According to HSE03, BiSbTe₃ in P2₁/m, no. 11 has a calculated energy band gap of 0.4 eV.
At the r²SCAN level, ZrBeSi in P63/mmc (-0.75% biaxial strain in the (10-10) plane) shows a calculated energy band gap of 0.0 eV.